First-principles data

HISS gives nitrogen incorporated in place of oxygen in the amorphous InGaZnO₄ network (O site with Ga–O = 1.81 Å, Zn–O = 2.00 Å and In–O = 2.10 Å before defect formation) (remark: a learned potential made the glass; not checked against measurements, and a related check on crystals missed; one site in one model) a (+1/-1) level's depth below the conduction band minimum of 0.99 eV and a (+1/-1) level relative to the valence band maximum of 2.26 eV. DFT (r2SCAN) predicts that V_O defect in a stack of a-Al₂O₃ sandwiched between TiN(001) electrodes, with added O at an areal density of 5.2 nm⁻² (within the amorphous Al₂O₃ layer, d = 5.9 Å from the electrode's outermost plane, interface 1, 3 Al neighbours, 8.6×10¹³ cm^-2) (remark: one site in one model; includes a wider rearrangement of the stack; a lone defect's would differ; not checked against measurements) has an E_f(E_F,electrode) relative to molecular O₂ of 5.41 eV, a reaction energy for O scavenging from this site by the electrode, interstitial incorporation in its interior (negative = exothermic) of 6.91 eV, a ΔE_scav for O from this site into a N vacancy already present in the electrode (< 0 favourable) of 0.55 eV and an interface segregation energy of O from this site, nearer interface (negative if favourable) of 3.17 eV. scalar-relativistic r²SCAN predicts that the Be–K pair (neutral atoms, isolated) (lowest state found, positive when the dipole vector (− to +) points toward K) has a dipole moment μ at an interatomic distance of 0.7 Å of 0.26 D, a dipole moment μ at an interatomic distance of 0.8 Å of 4.41 D, a dipole moment μ at an interatomic distance of 0.9 Å of 4.82 D, a dipole moment μ at an interatomic distance of 1 Å of 5.27 D, a dipole moment μ at an interatomic distance of 1.1 Å of 4.42 D and a dipole moment μ at an interatomic distance of 1.2 Å of 5.03 D. HSE06 on r²SCAN+rVV10 geometries predicts that AlN in the flat-layer P6_3/mmc-type hexagonal structure (planarity imposed), with Zn on 12.5% and Mo on 4.17% of cation sites (no applied stress, one SQS realization with cell contents Al₄₀Zn₆Mo₂N₄₈) (remark: this method missed its lab check; a structure has almost no gap, so the k-mesh may be too coarse) has a computed bandgap energy (counting any defect levels) of 0.70 eV. ωB97M-V//PBE0-D3(BJ) gives the gas-phase reaction MoCpMe(CO)3 + NH3 → MoMe(NH2)(CO)3 + CpH (remark: not checked against measurements) an enthalpy change of the reaction at 298 K of 213.0 kJ mol⁻¹, a reaction free energy at 298 K and 1 bar of 199 kJ mol⁻¹, a reaction free energy at 500 K and 1 bar of 189 kJ mol⁻¹ and a reaction free energy at 700 K and 1 bar of 178 kJ mol⁻¹. hybrid DFT (HSE06) gives ScGe [Cmcm] (r2SCAN structure, axes c < a < b) a ballistic conductance per unit area across the (111) plane of 0.562 ×10¹⁵ S/m². HSE06-D3(BJ)//r²SCAN+rVV10 gives the reaction O-H* + Ru(EtCp)2 → O-Ru(EtCp)* + EtCpH (Ru(EtCp)2 = bis(ethylcyclopentadienyl)ruthenium) at a full inhibitor layer of (dimethylamino)trimethylsilane (bound by SiMe3(NMe2) + H* → SiC3H9* + C2H7N; 2.8 per nm²) on a-SiO₂ (4.1 OH/nm²) (lateral cell area: 1.45 nm²) (remark: not checked against measurements; a higher saddle may lie on the way; an unconfirmed saddle; one patch of a glass that a learned potential made; the slab has a lower form) a transition-state energy relative to the separated reactants of 3.78 eV and a barrier height measured from the adsorbed state of 4.47 eV. scalar-relativistic r²SCAN predicts that the P–Ir pair (neutral atoms, isolated) (lowest state found, positive when the dipole vector (− to +) points toward Ir) has a dipole moment μ at an interatomic distance of 2 Å of 0.09 D. HSE06 on r²SCAN geometries gives an O atom (bonded to 3 In at 2.05 to 2.09 Å) in a-In–Ga–Zn–O with cation ratio In:Ga:Zn = 3:1:1 (melt-quench model no. 2, without defects) (remark: such values missed their lab check; a learned potential made the glass) a C_Q(¹⁷O) of 3.85 MHz. hybrid DFT (HSE06) predicts that the O site occupied by Cl in a stack of amorphous HfO₂ between two TaN(001) contacts with an extra 4.8 O per nm² (mixed Hf/Ta site (2 Hf, 1 Ta), 2.0 Å from the electrode's outermost plane at interface 1, 8.0×10¹³ cm⁻²) (remark: one site in one model; includes a wider rearrangement of the stack; not checked against measurements) has an E_f(E_F,electrode) relative to molecular Cl₂ and molecular O₂ of 3.33 eV. binary-encounter-Bethe (BEB) theory on Hartree-Fock orbitals with an ωB97M-V threshold predicts that gaseous ZrCl4(thf) (name: tetrachloro(tetrahydrofuran)zirconium) (remark: not checked against measurements; Hartree-Fock's electronic state may differ from DFT's) has a k_iz (Maxwellian, T_e = 2 eV) of 3.6e-16 m³/s, a k_iz (Maxwellian, T_e = 3 eV) of 3.8e-15 m³/s, a k_iz (Maxwellian, T_e = 5 eV) of 2.9e-14 m³/s and a k_iz (Maxwellian, T_e = 10 eV) of 1.7e-13 m³/s. DFT (r2SCAN) predicts that substitutional Se solute on the Pt site at a coherent (111) twin boundary in Pt [Fm-3m] (remark: this method missed its lab check; a lower structure may be missing) has a change in fault energy per 1% of sites, estimated for a dilute random solid solution of -8.0 mJ/m². LAK ΔSCF on r²SCAN geometries predicts that a Zn atom (neighbours O at 1.92, 1.97 and 1.98 Å; H at 1.68 Å; nearest metal Ga at 3.04 Å; 1.68 Å from the defect) at interstitial H (charge -1; as H on metal; nearest metals Zn at 1.7 Å, In at 2.0 Å, In at 2.6 Å, Zn at 3.0 Å and Ga at 3.1 Å) in a-In–Ga–Zn–O with cation ratio In:Ga:Zn = 1:2:1 (remark: not checked against measurements; a learned potential made the glass; usually not the lowest form at this charge; without the cell's charged background, about 0.2 eV higher per unit of positive charge) has a core-electron binding energy shift ΔCEBE of Zn 2p from the Zn mean in the defect-free film of 0.06 eV. r²SCAN+rVV10 gives an unsupported (100) nanosheet comprising 6 cationic layers of orthorhombic Pbcn-HfO₂ (indexed with a = 4.9 Å, b = 5.7 Å, c = 5.2 Å, 1 × (O → 2 F) per 30 Å² surface cell on each side) (remark: not checked against measurements) a mean d(M–O_3c) at the surface of 2.09 Å and an average net atomic charge (Bader) of surface oxygen with 3 cation neighbors of -1.31 e. HSE06-D3(BJ)//r²SCAN+rVV10 predicts that the reaction Si2H6(g) → Si2H5* + H* (dissociative adsorption) at the two atoms of one dimer (bare Si and bare Si) on clean Si(001)-(2×1) with one subsurface As atom just below the reaction site (2.36 nm² slab cell) (remark: not checked against measurements; its electronic state is in doubt) has a binding energy before reaction (negative if bound) of -0.76 eV and an E_rxn (product vs. separated reactants) of -2.49 eV. r²SCAN-D4//ωB97X-D3(BJ) predicts that dissociative electron capture by gaseous SOBr₂ to give SOBr + Br⁻ (remark: not checked against measurements) has a minimum energy thermochemically required for the reaction at 0 K of -1.60 eV.